First-principles data

[PBEsol] GeSi9 (space group Imm2): lowest optical phonon at the zone centre (negative if imaginary) = 99.05 cm⁻¹, mean lattice thermal conductivity at 300 K = 49.51 W/(m K), mean lattice thermal conductivity at 300 K with a single isotope of each element = 53.15 W/(m K) [measured: Si0.9Ge0.1 (alloy, Fd-3m): thermal conductivity = 10 W/(m K) (323 K, approximate value, thin film)]
[r2SCAN] NaLiH6PtO6 (space group P3) (remark: doubtful: it includes the strain energy of another functional's geometry): energy of mixing from Li2H6PtO6 and Na2H6PtO6 in the P-3 structure = 10.51 meV/atom
[AM05] LiSrBi (space group P6_3/mmc): hole mass (harmonic mean over directions) = 0.094 m_e
[r2SCAN] Sr2ZrFeO6 (space group Fm-3m): density = 5.494 g/cm³, mean distance to the nearest neighbour = 2.115 Å, lattice constant a = 7.967 Å, mean distance from the Sr site to its 12 nearest neighbours = 2.818 Å
[r2SCAN] K2TlTaSe4 (space group I-42m), -2.4% equibiaxial strain in (001): lattice constant a = 7.845 Å, lattice constant c = 8.026 Å, density = 5.240 g/cm³, mean distance to the nearest neighbour = 2.715 Å, shortest distance from Se to its first shell of neighbours = 2.405 Å, longest distance from Se to its first shell of neighbours = 2.405 Å
[LDA] Y5SbP4 (space group Immm), +4.5% [010]/[001] shear strain: density of states within about 0.2 eV of the Fermi level = 0.136 states/eV per atom
[PBEsol] BaSrCa2P2O (space group I4mm): lowest optical phonon at the zone centre (negative if imaginary) = 79.97 cm⁻¹
[HSE06] Y2Pt2Ag (space group Immm), lattice parameters set to Y2Pt2Cu values: calculated band gap = 0.0 eV